First-principles data

YAlGe (space group P21/m) / r²SCAN+SOC / density of states within about 0.4 eV of the Fermi energy: 0.278 states/eV per atom
CNTaTi (space group P31m, trigonal) / DFT (LDA) / density of states within about 0.4 eV of the Fermi energy: 0.436 states/eV per atom
Al₂N₂Zr (space group C2/m, monoclinic) / rev-vdW-DF2 / density of states within about 0.4 eV of the Fermi energy: 0.248 states/eV per atom
Au₃Cr (space group Pm-3m, cubic) / hybrid DFT (HSE06) / density of states within about 0.4 eV of the Fermi energy: 0.238 states/eV per atom / spin polarisation near the Fermi level: -22.27 % / highest spin magnetic moment among all atomic sites: 4.200 μB
Ti4Se5Te3 (space group P3m1) / BEEF-vdW / density of states within about 0.4 eV of the Fermi energy: 0.653 states/eV per atom
Al₂Nb₅V (space group I4/mmm, tetragonal) / TM / density of states within about 0.4 eV of the Fermi energy: 0.738 states/eV per atom / V₃Al–Nb₃Al mixing energy (P4/mmm endmembers as reference): 26.33 meV atom⁻¹
AgAlSc (space group Amm2, orthorhombic) / DFT-PBEsol (remark: doubtful: it relaxed to a cell whose proportions differ from the given one's by over 8%) / density of states within about 0.4 eV of the Fermi energy: 0.698 states/eV per atom / VRH shear modulus G: 51.68 GPa / Hill-averaged Young's modulus: 130.7 GPa / highest Gamma-point phonon wavenumber of the calculated cell: 309.0 1/cm / Voigt-Reuss-Hill Poisson ratio ν_VRH: 0.264 / longitudinal acoustic velocity (polycrystalline average): 5.450 km s⁻¹
Cd₅Ni₄Pd₂Zn (space group I4/mmm, tetragonal) / optB88-vdW / density of states within about 0.4 eV of the Fermi energy: 0.454 states/eV per atom
NiPt2Au9 (space group C2/m), +3% biaxial strain in the (001) plane, other dimensions held / r²SCAN+SOC / density of states within about 0.4 eV of the Fermi energy: 0.569 states/eV per atom
FeMnSi₈ (space group Cmmm, orthorhombic) / v2-sregTM / density of states within about 0.4 eV of the Fermi energy: 0.394 states/eV per atom / spin polarisation near the Fermi level: -11.23 % / highest spin magnetic moment among all atomic sites: 0.741 μB
BaCa₂N₈Sr (space group P2, monoclinic) / DFT-PBEsol / density of states within about 0.4 eV of the Fermi energy: 0.452 states/eV per atom / VRH shear modulus G: 31.13 GPa / Hill-averaged Young's modulus: 80.46 GPa / highest Gamma-point phonon wavenumber of the calculated cell: 1595 1/cm / SrCaN₄–BaCaN₄ mixing energy (C2 endmembers as reference): 6.587 meV atom⁻¹ / Voigt-Reuss-Hill Poisson ratio ν_VRH: 0.292
InAl2GaP2Bi2 (space group Amm2) / DFT-PBEsol / density of states within about 0.4 eV of the Fermi energy: 0.106 states/eV per atom / VRH shear modulus G: 26.01 GPa / Hill-averaged Young's modulus: 67.46 GPa / highest Gamma-point phonon wavenumber of the calculated cell: 371.3 1/cm / InGa₃P₂Bi₂–InAl₃P₂Bi₂ mixing energy (Amm2 endmembers as reference): 1.969 meV atom⁻¹ / Voigt-Reuss-Hill Poisson ratio ν_VRH: 0.297
C₆NbTa₅ (space group P-3m1, trigonal) / hybrid DFT (HSE06) / density of states within about 0.4 eV of the Fermi energy: 0.274 states/eV per atom
HfV2Rh9 (space group P-3m1), -0.8% biaxial strain in the (0001) plane / r²SCAN-L / density of states within about 0.4 eV of the Fermi energy: 0.720 states/eV per atom
Nb2MoCN2 (space group Amm2) / DFT-PBEsol / density of states within about 0.4 eV of the Fermi energy: 0.224 states/eV per atom / highest Gamma-point phonon wavenumber of the calculated cell: 678.8 1/cm
Ag₆BaMg₄Sr (space group P6/mmm, hexagonal) / OFR2 / density of states within about 0.4 eV of the Fermi energy: 0.469 states/eV per atom
Nb₃SeTe₈ (space group C2/m, monoclinic) / DFT (r2SCAN) / density of states within about 0.4 eV of the Fermi energy: 0.636 states/eV per atom
Co₄IrNi₃ (space group C222, orthorhombic) / DFT (r2SCAN) / density of states within about 0.4 eV of the Fermi energy: 0.850 states/eV per atom / spin polarisation near the Fermi level: -59.07 % / highest Gamma-point phonon wavenumber of the calculated cell: 272.4 1/cm / highest spin magnetic moment among all atomic sites: 2.028 μB / IrCo–NiCo mixing energy (I41/amd endmembers as reference): -8.864 meV atom⁻¹
Bi₅S₁₂Ti₂ (space group C2/m, monoclinic) / DFT-PBEsol / density of states within about 0.4 eV of the Fermi energy: 0.415 states/eV per atom / VRH shear modulus G: 18.35 GPa / Hill-averaged Young's modulus: 49.47 GPa / Voigt-Reuss-Hill Poisson ratio ν_VRH: 0.348 / longitudinal acoustic velocity (polycrystalline average): 3.724 km s⁻¹ / shear sound speed (polycrystalline): 1.798 km s⁻¹
TaV5Pd4 (space group Cmmm) / DFT-PBEsol (remark: doubtful: it relaxed to a cell whose proportions differ from the given one's by over 8%) / density of states within about 0.4 eV of the Fermi energy: 0.945 states/eV per atom / VRH shear modulus G: 60.02 GPa / Hill-averaged Young's modulus: 163.9 GPa / highest Gamma-point phonon wavenumber of the calculated cell: 278.4 1/cm / Ta₃Pd₂–V₃Pd₂ mixing energy (I4/mmm endmembers as reference): 50.91 meV atom⁻¹ / Voigt-Reuss-Hill Poisson ratio ν_VRH: 0.365
WSe₃ (tungsten triselenide) (space group P2₁/c, monoclinic) / DFT (r2SCAN) / density of states within about 0.4 eV of the Fermi energy: 0.341 states/eV per atom
As₃Au₂Ba₃Pt (space group R32, rhombohedral) / r²SCAN+D3(BJ) / density of states within about 0.4 eV of the Fermi energy: 0.233 states/eV per atom / BaAuAs–BaPtAs mixing energy (P-6m2 endmembers as reference): -10.57 meV atom⁻¹
MnMoCo2 (space group P4/mmm) / DFT (r2SCAN) (remark: doubtful) / density of states within about 0.4 eV of the Fermi energy: 0.708 states/eV per atom / spin polarisation near the Fermi level: 1.43 % / highest Gamma-point phonon wavenumber of the calculated cell: 291.9 1/cm / highest spin magnetic moment among all atomic sites: 3.265 μB
Ag₂Ba₃Pd₄Sr (space group C2, monoclinic) / vdW-DF-cx / density of states within about 0.4 eV of the Fermi energy: 0.434 states/eV per atom
NiTi₄Zn (space group P4/mmm, tetragonal) / HSEsol / density of states within about 0.4 eV of the Fermi energy: 0.524 states/eV per atom
BaPtSnSi2 (space group I4mm) / r²SCAN+SOC / density of states within about 0.4 eV of the Fermi energy: 0.320 states/eV per atom / BaPtSn₃–BaPtSi₃ mixing energy (I4mm endmembers as reference): 42.13 meV atom⁻¹
RuV₄W (space group P4/mmm, tetragonal) / hybrid DFT (HSE06) / density of states within about 0.4 eV of the Fermi energy: 0.532 states/eV per atom / highest Gamma-point phonon wavenumber of the calculated cell: 364.0 1/cm
CoPt₂Sc₃ (space group P4/mmm, tetragonal) / HISS / density of states within about 0.4 eV of the Fermi energy: 0.341 states/eV per atom / spin polarisation near the Fermi level: 31.01 % / highest spin magnetic moment among all atomic sites: 1.703 μB
Ta5W (space group P-1) / hybrid DFT (HSE06) / density of states within about 0.4 eV of the Fermi energy: 0.900 states/eV per atom
Fe4Ga4SiGe (space group C2/m) / optB86b-vdW (remark: not the ground state) / density of states within about 0.4 eV of the Fermi energy: 0.822 states/eV per atom / spin polarisation near the Fermi level: -58.32 % / highest spin magnetic moment among all atomic sites: 1.585 μB
TaNbCo6Al4 (space group I4/mmm), -2.25% biaxial strain in the (001) plane, other dimensions held / mBEEF / density of states within about 0.4 eV of the Fermi energy: 0.438 states/eV per atom
SrMgAuSiGe (space group C2221) / AM05 / density of states within about 0.4 eV of the Fermi energy: 0.237 states/eV per atom